DFT results

Task: estimate the r²SCAN result for an In atom (bonded to 5 O at 2.09 to 2.35 Å) in InGaZnO4 in a low-density amorphous state at 5.24 g/cm³ (defect-free, melt-quenched sample 7) (remark: such values missed their lab check, which had only other elements; a learned potential made the glass; the sign means little, as η is near 1).
Answer: ¹¹⁵In quadrupole coupling C_Q (eQV_zz/h) -228 MHz and electric-field-gradient (EFG) asymmetry η 0.98